Computed values

HfO2(001) (monoclinic, fluorinated, bridging F: 7.6 nm⁻²), Cl atom (bonded to Ti, and to Hf of the surface; one of 2 alike) of intact adsorbed TiCl4, surface coverage 0.95 nm⁻² by HSE06 ΔSCF on r²SCAN+rVV10 geometries (remark: its lab check passed, but had no case like this; one of several forms of this termination; the surface is metastable, as it has a lower form) => Cl 2p3/2 binding energy (referenced to the vacuum level of the adsorbate-free surface, calibrated to one measured line) 204.66 eV
(101) surface of α-cristobalite SiO2 with NH2 at a coverage of 4.9 nm⁻², Cl atom (bonded to Hf; one of 4 alike) of intact adsorbed HfCl4, surface coverage 0.61 nm⁻² by HSE06 ΔSCF on r²SCAN+rVV10 geometries (remark: its lab check passed, but had no case like this; one of several forms of this termination; the surface is metastable, as it has a lower form) => Cl 2p3/2 binding energy (referenced to the vacuum level of the adsorbate-free surface, calibrated to one measured line) 203.05 eV